{"compound": "an O vacancy with added 2 H near the interface of amorphous HfO2 on amorphous SiO2 (model 2)", "system": "0.3 Å into the amorphous HfO2 from interface 1", "method": "HSE06 hybrid DFT", "remark": "one site in one model; a lower structure may be missing; the passivant doesn't stay bonded at the defect; includes a wider rearrangement of the stack; an unsure charge correction; not checked against measurements", "binding energy (positive if bound) relative to 2 free H atoms (Fermi level at the VBM of amorphous HfO2) [eV]": 10.24}
{"compound": "V_O + 2H defect close to the Al2O3/GaN(0001) interface", "system": "0.8 Å from the Ga-face GaN (0001) interface (interface 1) into the amorphous Al2O3", "method": "r2SCAN meta-GGA", "remark": "one site in one model; not checked against measurements", "binding energy (positive if bound) relative to 2 free H atoms (charge 0 before and after) [eV]": 4.83, "binding energy (positive if bound) relative to 2 free H atoms (Fermi level at the CBM of GaN) [eV]": 4.83}
{"compound": "N vacancy with added 2 H near the interface of pseudomorphic Al0.25Ga0.75N on GaN(0001)", "system": "d = 1.6 Å into GaN, interface 1: Ga-polar GaN(0001)/Al0.25Ga0.75N", "method": "HISS", "remark": "one site in one model; the passivant doesn't stay bonded at the defect; its depth differs with its charge; not checked against measurements", "binding energy (positive if bound) relative to 2 free H atoms (charge +3 before and after) [eV]": 5.48, "binding energy (positive if bound) relative to 2 free H atoms (Fermi level at the VBM of GaN) [eV]": 5.48}
{"compound": "an O vacancy with added 2 H near the interface of orthorhombic Hf0.5Zr0.5O2(100) on amorphous SiO2", "system": "5.9 Å into the orthorhombic Hf0.5Zr0.5O2 from interface 1", "method": "HISS", "remark": "one site in one model; not checked against measurements", "binding energy (positive if bound) relative to 2 free H atoms (charge +2 before and after) [eV]": 4.96, "binding energy (positive if bound) relative to 2 free H atoms (charge +1 before and after) [eV]": 3.77, "binding energy (positive if bound) relative to 2 free H atoms (charge 0 before and after) [eV]": 5.86, "binding energy (positive if bound) relative to 2 free H atoms (charge -1 before and after) [eV]": 6.02, "binding energy (positive if bound) relative to 2 free H atoms (Fermi level at mid-gap of orthorhombic Hf0.5Zr0.5O2) [eV]": 4.96, "binding energy (positive if bound) relative to 2 free H atoms (Fermi level at the CBM of orthorhombic Hf0.5Zr0.5O2) [eV]": 6.23}
{"compound": "(V_S + 2H) defect near the interface of amorphous HfO2 with a MoS2 monolayer", "system": "1.5 Å from interface 1 in monolayer MoS2", "method": "r2SCAN+rVV10", "remark": "one site in one model; its depth differs with its charge; not checked against measurements", "binding energy (positive if bound) relative to 2 free H atoms (charge 0 before and after) [eV]": 5.98}
{"compound": "V_O carrying 2 extra H atoms near the HfO2/Ge(001) heterointerface", "system": "located 0.4 Å into the amorphous HfO2 film from interface 1, the upper (001) germanium surface", "method": "HISS", "remark": "one site in one model; a nearby site is lower; a lower state of another sort isn't counted; includes a wider rearrangement of the stack; a lower structure may be missing; a broken-symmetry spin state; the passivant doesn't stay bonded at the defect; not checked against measurements", "binding energy (positive if bound) relative to 2 free H atoms (charge +2 before and after) [eV]": 7.32}
{"compound": "regular Si–Si bond carrying 2 additional H atoms, near the SiO2/Si-strained Si0.75Ge0.25(001) interface", "system": "1.6 Å deep in Si0.75Ge0.25, measured from interface 1", "method": "HISS", "remark": "one site in one model; the defect moves or rebonds away from this site; not checked against measurements", "binding energy (positive if bound) relative to 2 free H atoms (charge +2 before and after) [eV]": 4.36}
{"compound": "V_O with 2 added H near the a-SiO2/a-InGaZnO4 interface", "system": "3.1 Å into the a-InGaZnO4 from interface 2", "method": "HISS", "remark": "one site in one model; not checked against measurements", "binding energy (positive if bound) relative to 2 free H atoms (Fermi level at the CBM of amorphous InGaZnO4) [eV]": 4.50}
{"compound": "a regular Ge-Ge bond with added 2 H near the interface of GeO2 on Ge(001) (model 2)", "system": "0.0 Å into the Ge from interface 1", "method": "r2SCAN meta-GGA", "remark": "one site in one model; the defect moves or rebonds away from this site; not checked against measurements", "binding energy (positive if bound) relative to 2 free H atoms (charge 0 before and after) [eV]": 4.86, "binding energy (positive if bound) relative to 2 free H atoms (Fermi level at the VBM of Ge) [eV]": 4.86, "binding energy (positive if bound) relative to 2 free H atoms (Fermi level at mid-gap of Ge) [eV]": 4.86, "binding energy (positive if bound) relative to 2 free H atoms (Fermi level at the CBM of Ge) [eV]": 4.86}
{"compound": "Si vacancy containing 2 H atoms close to the interface between Si4O5N2 and the underlying Si(001)", "system": "3.4 Å from interface 1 on the Si side", "method": "HISS", "remark": "one site in one model; a nearby site is lower; a lower state of another sort isn't counted; not checked against measurements", "binding energy (positive if bound) relative to 2 free H atoms (charge +2 before and after) [eV]": 6.48, "binding energy (positive if bound) relative to 2 free H atoms (charge +1 before and after) [eV]": 6.61, "binding energy (positive if bound) relative to 2 free H atoms (charge -1 before and after) [eV]": 6.61, "binding energy (positive if bound) relative to 2 free H atoms (charge -2 before and after) [eV]": 6.41, "binding energy (positive if bound) relative to 2 free H atoms (Fermi level at the VBM of Si) [eV]": 6.61, "binding energy (positive if bound) relative to 2 free H atoms (Fermi level at the CBM of Si) [eV]": 6.61}
{"compound": "V_O + 2H defect close to the HfO2/GaN(0001) interface", "system": "0.8 Å from the Ga-face GaN (0001) interface (interface 1) into the amorphous HfO2", "method": "r2SCAN meta-GGA", "remark": "one site in one model; includes a wider rearrangement of the stack; the passivant doesn't stay bonded at the defect; not checked against measurements", "binding energy (positive if bound) relative to 2 free H atoms (charge +1 before and after) [eV]": 3.53}
{"compound": "Si vacancy with added 2 H near the interface of pseudomorphic Si0.5Ge0.5 on Si(001)", "system": "3.4 Å from interface 1 on the Si side", "method": "HSE06 hybrid DFT", "remark": "one site in one model; not checked against measurements", "binding energy (positive if bound) relative to 2 free H atoms (charge 0 before and after) [eV]": 6.10, "binding energy (positive if bound) relative to 2 free H atoms (charge -2 before and after) [eV]": 5.47, "binding energy (positive if bound) relative to 2 free H atoms (Fermi level at the VBM of Si0.5Ge0.5) [eV]": 6.10, "binding energy (positive if bound) relative to 2 free H atoms (Fermi level at mid-gap of Si0.5Ge0.5) [eV]": 5.94, "binding energy (positive if bound) relative to 2 free H atoms (Fermi level at the CBM of Si0.5Ge0.5) [eV]": 5.53}
{"compound": "V_O + 2H defect close to the β-Ga2O3(-201)/amorphous Al2O3 interface", "system": "0.7 Å into the a-Al2O3 from interface 2", "method": "HSE06 hybrid DFT", "remark": "one site in one model; a lower structure may be missing; the passivant doesn't stay bonded at the defect; its depth differs with its charge; not checked against measurements", "binding energy (positive if bound) relative to 2 free H atoms (Fermi level at the VBM of β-Ga2O3) [eV]": 10.72, "binding energy (positive if bound) relative to 2 free H atoms (Fermi level at mid-gap of β-Ga2O3) [eV]": 6.53}